First-principles data

When LaSb3O8 (Cm) is calculated with DFT (LDA), the mh* (harmonic average over directions) is 2.154 m_0.